| Crystal | Space group | Functional | Remark | Density of states within about 0.2 eV of the Fermi level [states/eV per atom] |
|---|---|---|---|---|
| TaHfF6 | Fm-3m | DFT-r2SCAN | doubtful: a missing or small moment may come from starting with too little spin, or none | 1.091 |